{"compound": "IrNi2Cu2", "space_group": "R-3m", "method": "WC", "density of states within about 0.2 eV of the Fermi level [states/eV per atom]": 1.029}
{"compound": "ordered Sc3Mg0.5Cd0.5C", "space_group": "#225", "method": "DFT (r2SCAN)", "density of states within about 0.2 eV of the Fermi level [states/eV per atom]": 1.129}
{"compound": "L12 Au3Ni", "space_group": "#221", "system": "+1.5% uniaxial strain along [110]", "method": "DFT (PBEsol)", "remark": "doubtful", "density of states within about 0.2 eV of the Fermi level [states/eV per atom]": 0.638, "mean Fermi velocity [10⁵ m/s]": 4.916}
{"compound": "TaWGe2Si2", "space_group": "C2", "method": "rSCAN", "density of states within about 0.2 eV of the Fermi level [states/eV per atom]": 0.356}
{"compound": "LuNbSe4", "space_group": "#187", "system": "+1% biaxial strain in the (0001) plane, other dimensions held", "method": "r2SCAN+D3(BJ)", "density of states within about 0.2 eV of the Fermi level [states/eV per atom]": 1.103}
{"compound": "NbO4Ru", "space_group": "#65", "method": "revPBE", "density of states within about 0.2 eV of the Fermi level [states/eV per atom]": 0.661, "spin polarisation near the Fermi level [%]": -24.77, "largest spin moment on one atom [μB]": 0.291}
{"compound": "vanadium diselenide (VSe2)", "system": "sheet", "method": "DFT (r2SCAN)", "density of states within about 0.2 eV of the Fermi level [states/eV per atom]": 0.807}
{"compound": "PdPtSi", "space_group": "#216", "method": "DFT (r2SCAN)", "density of states within about 0.2 eV of the Fermi level [states/eV per atom]": 0.442, "mean Fermi velocity [10⁵ m/s]": 6.653}
{"compound": "Ni3Pb4Pt", "space_group": "#160", "method": "DFT (PBE)", "density of states within about 0.2 eV of the Fermi level [states/eV per atom]": 0.534}
{"compound": "L12 triiron aluminide", "method": "WC", "density of states within about 0.2 eV of the Fermi level [states/eV per atom]": 0.527, "mean Fermi velocity [10⁵ m/s]": 2.930, "spin polarisation near the Fermi level [%]": -27.78, "largest spin moment on one atom [μB]": 2.338, "expt.": "Fe3Al (D03, Fm-3m): ordered moment = 1.46 μB (for Fe, 298 K, A site, neutron diffraction)"}
{"compound": "BiCu2Sn", "space_group": "#187", "method": "RPBE", "density of states within about 0.2 eV of the Fermi level [states/eV per atom]": 0.416}
{"compound": "NbVGa6", "space_group": "C2/m", "system": "+2.25% shear strain between [100] and [010]", "method": "DFT-LDA", "density of states within about 0.2 eV of the Fermi level [states/eV per atom]": 0.221, "energy relative to the unstrained cell [meV/atom]": 2.183, "shear stress [GPa]": 2.143}
{"compound": "bcc Fe", "space_group": "Im-3m", "method": "TPSS", "density of states within about 0.2 eV of the Fermi level [states/eV per atom]": 1.034, "mean Fermi velocity [10⁵ m/s]": 3.601, "spin polarisation near the Fermi level [%]": 6.46, "largest spin moment on one atom [μB]": 2.441, "expt.": "ordered moment = 2.2 μB (for Fe, polarized neutron diffraction)"}
{"compound": "Cd3GaN", "space_group": "#221", "method": "DFT (r2SCAN)", "density of states within about 0.2 eV of the Fermi level [states/eV per atom]": 0.543}
{"compound": "Co2Fe3Ni", "space_group": "#123", "method": "DFT-LDA", "remark": "doubtful: the average over energy may be far from the value at the Fermi level itself, and can even change the other way", "density of states within about 0.2 eV of the Fermi level [states/eV per atom]": 1.169, "spin polarisation near the Fermi level [%]": -69.80}
{"compound": "C3Ge2Si5", "space_group": "#44", "system": "+3% biaxial strain in the (001) plane", "method": "SCAN", "density of states within about 0.2 eV of the Fermi level [states/eV per atom]": 0.069}
{"compound": "CMoTi", "space_group": "#119", "system": "+0.5% biaxial strain in the (001) plane", "method": "DFT (PBE)", "density of states within about 0.2 eV of the Fermi level [states/eV per atom]": 0.583, "energy relative to the unstrained cell [meV/atom]": 0.741, "mean in-plane stress, positive in tension [GPa]": 2.060}
{"compound": "rock salt yttrium antimonide", "system": "on the lattice of YBi", "method": "DFT (PBE)", "density of states within about 0.2 eV of the Fermi level [states/eV per atom]": 0.139}
{"compound": "cupric sulfide (CuS)", "space_group": "#131", "system": "+1% uniaxial strain along [110]", "method": "DFT-LDA", "density of states within about 0.2 eV of the Fermi level [states/eV per atom]": 0.389, "mean Fermi velocity [10⁵ m/s]": 6.302, "energy relative to the unstrained cell [meV/atom]": -0.163, "uniaxial stress, positive in tension [GPa]": -0.293}
{"compound": "ordered Mo0.5W0.5PBr", "space_group": "#187", "method": "rVV10", "density of states within about 0.2 eV of the Fermi level [states/eV per atom]": 0.936}
{"compound": "MnPtPdNi", "space_group": "Pmmm", "method": "DFT-LDA", "density of states within about 0.2 eV of the Fermi level [states/eV per atom]": 1.037, "mean Fermi velocity [10⁵ m/s]": 2.966, "spin polarisation near the Fermi level [%]": 18.12, "largest spin moment on one atom [μB]": 3.259}
{"compound": "Au3Bi2Sb", "space_group": "#156", "method": "PW91+SOC", "density of states within about 0.2 eV of the Fermi level [states/eV per atom]": 0.581}
{"compound": "GeNiPdSi", "space_group": "#31", "system": "+1.6% biaxial strain in the (001) plane", "method": "DFT (PBE)", "density of states within about 0.2 eV of the Fermi level [states/eV per atom]": 0.258}
{"compound": "CuF4In", "space_group": "#166", "method": "DFT-LDA", "remark": "doubtful", "density of states within about 0.2 eV of the Fermi level [states/eV per atom]": 0.376, "spin polarisation near the Fermi level [%]": -58.35}
{"compound": "AgAlCo", "space_group": "#107", "system": "+4.5% biaxial strain in the (001) plane", "method": "DFT (r2SCAN)", "density of states within about 0.2 eV of the Fermi level [states/eV per atom]": 0.452, "energy relative to the unstrained cell [meV/atom]": 27.20, "mean in-plane stress, positive in tension [GPa]": 7.040}
{"compound": "RuIrSe4", "space_group": "P2/m", "method": "LAK", "density of states within about 0.2 eV of the Fermi level [states/eV per atom]": 1.007}
{"compound": "ordered Zr0.5Ti0.5Si0.5Ge0.5", "space_group": "#25", "method": "WC", "density of states within about 0.2 eV of the Fermi level [states/eV per atom]": 0.520, "mean Fermi velocity [10⁵ m/s]": 3.668}
{"compound": "ordered Ga1.5Al0.5NSb", "space_group": "#25", "method": "PBE+D3(BJ)", "density of states within about 0.2 eV of the Fermi level [states/eV per atom]": 0.317}
{"compound": "Co3Pd2Ni2", "space_group": "R3m", "system": "+1.6% biaxial strain in the (0001) plane, other dimensions held", "method": "DFT (PBE)", "density of states within about 0.2 eV of the Fermi level [states/eV per atom]": 1.368, "spin polarisation near the Fermi level [%]": -73.90, "largest spin moment on one atom [μB]": 1.883, "energy relative to the unstrained cell [meV/atom]": 8.787, "mean in-plane stress, positive in tension [GPa]": 6.663}
{"compound": "GePbSn2", "space_group": "#25", "system": "+1.2% shear strain between [010] and [001]", "method": "DFT (PBEsol)", "density of states within about 0.2 eV of the Fermi level [states/eV per atom]": 0.147, "energy relative to the unstrained cell [meV/atom]": 0.399, "shear stress [GPa]": 0.315}
{"compound": "CGeSnTa", "space_group": "#25", "system": "at 20 GPa", "method": "DFT (PBE)", "density of states within about 0.2 eV of the Fermi level [states/eV per atom]": 0.477}
{"compound": "AuCu3In4", "space_group": "P2/m", "method": "DFT (PBE)", "density of states within about 0.2 eV of the Fermi level [states/eV per atom]": 0.445}